Computed values

According to r²SCAN on HSE06 geometries, an interstitial W atom in wurtzite gallium mononitride (P6_3mc, #186) (charge +2, spin 1, about Cs symmetry, nucleus: Ga with 4 N at 1.91 to 2.00 Å, 2.86 Å from the atom with the most spin) (remark: the isotropic part lacks core polarization; in a test radical the isotropic part was over 25% off the all-electron value) has a ⁶⁹Ga isotropic hyperfine coupling of 52.4 MHz and an anisotropic part (A∥ − a_iso)/2 of the ⁶⁹Ga hyperfine interaction of 2.38 MHz.